First-principles data

| formula | space group | case | method | formation energy [eV per atom] |
|---|---|---|---|---|
| Hf4Ge5Te3 | C2/m | - | r2SCAN | -0.63 |
| PtRhLa2H | Amm2 | - | r²SCAN+rVV10 | -0.91 |
| CaCdN | P4/nmm | no spin | r²SCAN+rVV10 | -0.57 |
| Cu7Cs2Se6 | R32 | - | r2SCAN | -0.50 |
| AuBa2Ge | Imma | - | PBE | -0.67 |
| PtRhMg4 | P4/mmm | - | r2SCAN | -0.54 |
| Pb2Li4CsCl13 | P-1 | - | r²SCAN+rVV10 | -1.55 |
| LiSi5BO12 | P2 | - | r2SCAN | -2.86 |